rev-vdW-DF2 predicts that the band of the scissor of CH2 bonded to C and O (mixed with the antisymmetric deformation of CH3 bonded to C; one mode per cell) at the reacting site after the step O-H* + SiMe3(OEt) → O-SiMe2(OEt)* + CH4 on amorphous SiO₂ with 4.1 OH/nm² (1.5 nm² cell) (remark: such values missed their lab check in r2SCAN+rVV10; one small patch, and a learned potential made the glass; the product may have lower forms) has a harmonic wavenumber of 1459 cm-1.

r²SCAN predicts that an O atom (bonded to 1 In, 1 Ga and 1 Zn; 3.18 Å from the defect) at an O vacancy (charge 0; the missing O was bonded to 1 In, 2 Ga and 1 Zn; nearest metals In at 1.6 Å, Ga at 2.0 Å, Zn at 2.1 Å, Ga at 2.2 Å and Zn at 3.6 Å) in amorphous oxide with a metal composition of In:Ga:Zn = 1:3:2 (remark: such values missed their lab check; a learned potential made the glass) has a quadrupole coupling C_Q of ¹⁷O of 4.60 MHz and a field-gradient asymmetry η of 0.49.